| compound | symmetry | system | method | remark | work function φ [eV] |
|---|---|---|---|---|---|
| HfZr2TiN2 | Amm2 | (010) surface, 15.2 Å film | DFT (PBEsol) | - | 3.4 |
| TiCrC2 | R-3m | (11-20) surface, 5.9 Å film | DFT (PBEsol) | - | 4.3 |
| Mg3Bi(111) surface | Pm-3m | t_film = 10.5 Å | DFT (PBEsol) | - | 3.7 |
| Sb2Te3 | - | Bi substituting for Te (3-fold site) in a sheet, 1 in 21 | DFT (r2SCAN) | doubtful | 5.1 |
| FeSi-type RuSi(001) surface | P2_13 | t_film = 7.0 Å | DFT (PBE) | - | 4.6 |
| NaCl-type LaSb(001) surface | - | t_film = 9.7 Å | DFT (PBEsol) | - | 3.7 |
| PtPdMg2 | C2/m | (010) surface, 4.5 Å film | DFT (r2SCAN) | - | 3.9 |
| CoFe(11-20) surface | P-6m2 | t_film = 4.8 Å | DFT (PBEsol) | - | 4.2 |
| HfZrNbN3 | I4mm | (110) surface, 8.9 Å film | PW91 | - | 2.3 |
| SrLa | - | (11-20) surface slab, approximately 12 Å thick, with Ba on the outermost Sr sites | revPBE | - | 0.9 |
| Ti2GeSi3(100) surface | C2 | t_film = 6.3 Å | DFT (r2SCAN) | - | 4.3 |
| CoPtAl2(010) surface | Pmc2_1 | t_film = 20.6 Å | DFT (PBEsol) | - | 4.9 |
| Sn(0001) surface | P6_3/mmc | H-terminated 22.6 Å slab | DFT (PBE) | - | 4.6 |
| KFe2As2(101) surface | I4/mmm | t_film = 3.6 Å | PW91 | - | 4.3 |
| ZrTiSi2(010) surface | P2_1/m | t_film = 7.4 Å | DFT (PBEsol) | - | 3.8 |
| NbN | - | (11-20) surface slab, approximately 8 Å thick, with Ta on the outermost Nb sites | DFT (PBEsol) | - | 4.2 |
| Si2CGe(100) surface | Pmn2_1 | t_film = 5.0 Å | DFT (r2SCAN) | - | 5.0 |
| NbW2S3Se3 | - | sheet | DFT (PBEsol) | - | 5.5 |
| Ta2NbCN2 | Amm2 | (010) surface, 4.6 Å film | DFT (LDA) | - | 4.4 |
| TiRuGe | - | (001) surface slab, slab thickness of about 12 Å, indexed in the ordered cell, Ti atoms nearest the surface replaced with Si | DFT (PBEsol) | - | 5.0 |
| WMo3(010) surface | Cmmm | t_film = 6.7 Å | DFT (PBE) | - | 4.7 |
| Ca2Ag7 | Cmcm | (001) surface, 21.4 Å film | DFT (PBE) | - | 3.9 |
| Pt2GeSi | Pmn21 | (100) surface, 5.4 Å film | DFT (PBE) | - | 4.7 |
| L10 PdAu(110) surface | - | t_film = 10.0 Å | DFT (PBE) | - | 5.4 |